Computed values

Within r2SCAN molecular dynamics, one impact of a neutral 50 eV Ar atom on (0001) face of α-quartz SiO2 bearing 9.7 geminal Si–OH per nm², after 5.6 HF per nm² were added (normal incidence, aimed 0.1 Å from the highest Si atom, on a line passing 0.63 Å from O 3.1 Å above the top and 0.63 Å from H 2.6 Å above the top, slab at 0 K, depth measured below the host's highest atom, negative above it) (remark: the total energy wasn't well conserved; one trajectory, not a mean) is found to have a potential energy change ΔV at 25.7 fs along the trajectory of 9.85 eV, a potential energy change ΔV at 33.1 fs along the trajectory of 13.92 eV, a potential energy change ΔV at 48.7 fs along the trajectory of 16.58 eV, a potential energy change ΔV at 99 fs along the trajectory of 24.26 eV, a potential energy change ΔV at 202.9 fs along the trajectory of 18.96 eV and a potential energy change ΔV at 243.6 fs along the trajectory of 16.82 eV.
One impact of a neutral 50 eV Ar atom on Mo(110) with 0.5 ML O in threefold hollows, (2×1) (at 75° polar incidence onto a 0 K slab, trajectory passing 1.74 Å from O 1.1 Å over the top and 1.92 Å from O 1.1 Å over the top, depths measured from the host's highest atom, positive downward, negative above) was studied in r2SCAN molecular dynamics (remark: one trajectory, not a mean), where its potential energy change ΔV at 165.8 fs along the trajectory equals 5.79 eV and its potential energy change ΔV at 207.7 fs along the trajectory equals 4.60 eV.
Within r2SCAN molecular dynamics, the recoil ejection of AlH from the surface of (111)-oriented aluminum with 1.2 × 10¹⁴ hydrogen atoms/cm² added to its bare surface (kick along the outward normal to the group AlH as a whole, which has 9 Al-Al and 2 H-Al bonds to the surface and whose Al lies 0.86 Å below the highest atom, 0.83 nm² cell at 0 K, one trajectory after a recoil of 4.734 eV) is found to have a potential energy change ΔV at 80.79 fs along the trajectory of 3.47 eV, a potential energy change ΔV at 99.16 fs along the trajectory of 3.83 eV and a potential energy change ΔV at 122.45 fs along the trajectory of 3.73 eV.
The recoil ejection of HfBr3 from the surface of amorphous HfO2 with 6.7 OH per nm², then modified (OH replaced by Br: 6.7 per nm²) (kick along the outward normal to the group HfBr3 as a whole with ligands that it shared with its neighbours, which has 2 Hf-O and 1 Br-Hf bonds to the surface and whose Hf lies 2.07 Å below the highest atom, 1.19 nm² cell at 0 K, one trajectory after a recoil of 10.58 eV) was studied in r2SCAN molecular dynamics (remark: a learned potential made the glass), where its potential energy change ΔV at 26.04 fs along the trajectory equals 1.39 eV, its potential energy change ΔV at 50.04 fs along the trajectory equals 2.63 eV, its potential energy change ΔV at 80.04 fs along the trajectory equals 3.91 eV, its potential energy change ΔV at 113.04 fs along the trajectory equals 4.98 eV, its potential energy change ΔV at 149.04 fs along the trajectory equals 5.67 eV and its potential energy change ΔV at 191.04 fs along the trajectory equals 6.57 eV.
Within r2SCAN molecular dynamics, the recoil ejection of SiCl(NH2) from the surface of HCl-modified (3.4 nm⁻²) reconstructed a-Si3N4 surface with NH2 and NH (individual trajectory after a 17.62 eV surface-normal kick toward the vacuum on SiCl(NH2) as a whole, linked to the slab by 2 Si–N bonds, its Si located 1.89 Å below the uppermost atom, 1.16 nm² cell at 0 K) (remark: a learned potential made the glass) is found to have a potential energy change ΔV at 8.23 fs along the trajectory of 2.22 eV, a potential energy change ΔV at 16.82 fs along the trajectory of 5.15 eV, a potential energy change ΔV at 27.31 fs along the trajectory of 8.08 eV, a potential energy change ΔV at 40.81 fs along the trajectory of 10.44 eV, a potential energy change ΔV at 56.99 fs along the trajectory of 11.60 eV and a potential energy change ΔV at 74.47 fs along the trajectory of 11.09 eV.
Within r2SCAN molecular dynamics, the recoil ejection of SiCl from the surface of (110)-oriented Si slab with one Si-H bond per top atom, to which 0.8 HCl per nm² is then added (T = 0 K, supercell area 1.25 nm², one trajectory following a 10.49 eV outward normal recoil of the whole SiCl species, with its Si atom 2.59 Å deeper than the topmost atom and 3 Si–Si bonds to the surface) is found to have a potential energy change ΔV at 9.31 fs along the trajectory of 0.85 eV, a potential energy change ΔV at 19.17 fs along the trajectory of 2.30 eV, a potential energy change ΔV at 31.51 fs along the trajectory of 4.17 eV, a potential energy change ΔV at 43.43 fs along the trajectory of 5.55 eV, a potential energy change ΔV at 61 fs along the trajectory of 6.98 eV and a potential energy change ΔV at 83 fs along the trajectory of 7.88 eV.
Within r2SCAN molecular dynamics, the recoil ejection of Cl from the surface of germanium (100) (clean p(2×2) asymmetric-dimer starting surface, HCl uptake 3.1 nm⁻²) (T = 0 K, cell area A = 1.28 nm², E_recoil = 4.051 eV, outward and ⊥ surface, outermost Cl bound to 1 surface Ge, single trajectory) is found to have a potential energy change ΔV at 13.11 fs along the trajectory of 0.94 eV, a potential energy change ΔV at 26.3 fs along the trajectory of 1.88 eV, a potential energy change ΔV at 41.7 fs along the trajectory of 2.56 eV, a potential energy change ΔV at 61.5 fs along the trajectory of 3.03 eV and a potential energy change ΔV at 87.9 fs along the trajectory of 3.33 eV.
The recoil ejection of O from the surface of bare α-Al2O3(0001) (kick 50° from the outward normal at a random open azimuth to the O atom with 3 O-Al bonds to the surface, 0.14 Å below the highest atom, 1.37 nm² cell at 0 K, single trajectory after a 15.08 eV recoil) was studied in r2SCAN molecular dynamics, where its potential energy change ΔV at 52.49 fs along the trajectory equals 10.33 eV, its potential energy change ΔV at 61.26 fs along the trajectory equals 10.71 eV and its potential energy change ΔV at 71.9 fs along the trajectory equals 11.07 eV.
Within r2SCAN molecular dynamics, one impact of a neutral 5 eV H atom on bare Si0.5Ge0.5(100), with buckled dimers (p(2×2)) (incident along the normal, on a line that passes 0.80 Å from Ge at the top and 1.81 Å from Ge 1.5 Å below the top, slab at 0 K, depths below the host's highest atom, negative above it) (remark: one trajectory, not a mean) is found to have a potential energy change ΔV at 80.1 fs along the trajectory of 0.17 eV.
Within r2SCAN molecular dynamics, the recoil ejection of O from the surface of initially bare TiN(100), then modified (added O: 16.8 per nm²) (kick along the outward normal to the O atom, which has 2 O-Ti bonds to the surface and lies 3.24 Å below the highest atom, 0.71 nm² cell at 0 K, one trajectory after a recoil of 10.56 eV) is found to have a potential energy change ΔV at 4.87 fs along the trajectory of 1.36 eV, a potential energy change ΔV at 10.35 fs along the trajectory of 3.98 eV, a potential energy change ΔV at 15.91 fs along the trajectory of 6.02 eV, a potential energy change ΔV at 24.33 fs along the trajectory of 7.50 eV, a potential energy change ΔV at 34.95 fs along the trajectory of 8.27 eV and a potential energy change ΔV at 47.65 fs along the trajectory of 8.62 eV.
The recoil ejection of As from the surface of GaAs(100)-(2×2), ending in As-S pairs (kick along the outward normal to the As atom, which has 2 As-Ga and 1 As-S bonds to the surface and is outermost, 1.28 nm² cell at 0 K, one trajectory after a recoil of 6.679 eV) was studied in r2SCAN molecular dynamics, where its potential energy change ΔV at 286.47 fs along the trajectory equals 5.43 eV.
The recoil ejection of Zr from the surface of hydroxylated monoclinic ZrO2(-111), with 4.5 bridging OH per nm² (kick along the outward normal to the Zr atom, which has 6 Zr-O bonds to the surface and lies 2.05 Å below the highest atom, 1.33 nm² cell at 0 K, one trajectory after a recoil of 23.0 eV) was studied in r2SCAN molecular dynamics (remark: may be off, as the trajectory didn't conserve energy well), where its potential energy change ΔV at 90.88 fs along the trajectory equals 13.36 eV, its potential energy change ΔV at 131.77 fs along the trajectory equals 13.92 eV, its potential energy change ΔV at 166.27 fs along the trajectory equals 14.81 eV and its potential energy change ΔV at 192.8 fs along the trajectory equals 15.70 eV.